Formula; Space group; Case; Method; Result
tetragonal Ag₂CdGeS₄; I-42m, No. 121; +2% uniaxial strain along [100]; PET-OMat-S (machine-learned potential); "E_strain 0.841 meV per atom; tension-positive uniaxial stress 0.578 GPa"
NaZnSeH; R-3m; +1.5% biaxial strain in the (11-20) plane, other dimensions held; PET-OMAD-S (machine-learned potential); "E_strain 1.889 meV per atom; mean biaxial stress (tension positive) 1.083 GPa"
antifluorite lithium telluride; -; -1% biaxial strain in the (001) plane; rev-vdW-DF2; "E_strain 0.814 meV per atom; mean biaxial stress (tension positive) -0.580 GPa"
cubic TaNi₅; F-43m, No. 216; +1.2% uniaxial strain along [111]; PET-MAD-S 1.6 (machine-learned potential); "E_strain 1.619 meV per atom; tension-positive uniaxial stress 3.720 GPa"